First-principles data

[r²SCAN] orthorhombic Li2Co2Rh2Ga5 in Cmcm: calculated density = 7.94 g/cm^3, E_compound − E_competing phases = 22 meV per atom, cohesive energy Ec = 3.86 eV per atom, DOS at EF = 0.50 per eV per atom
[r2SCAN+rVV10] monoclinic CuInZrTe4 in C2/m: calculated density = 6.02 g/cm^3, E_compound − E_competing phases = 22 meV per atom, cohesive energy Ec = 3.87 eV per atom